compound, symmetry, case, measured, functional, result
Ca₂SbO₆H₃, "Pmn2₁, #31", -, -, r2SCAN meta-GGA, E_f -2.1 eV/atom
In2Te5(I), Cc, -, In2Te5 (phase not stated): formation enthalpy -175.3 kJ/mol (298.15 K), r2SCAN+rVV10, E_f -0.3 eV/atom
Li2Mg2HgCd5, Amm2, compare: elements, -, RPBE, V0 (RPBE) 21.62 Å³ per atom; ΔEf (RPBE) -0.144 eV/atom
AlAu₇AgCu₂O₂, "P3m1, #156", -, -, r2SCAN+rVV10, maximum plasma frequency over all directions 7.89 eV; range of the plasma energy ħω_p over all directions (highest minus lowest) 7.22 eV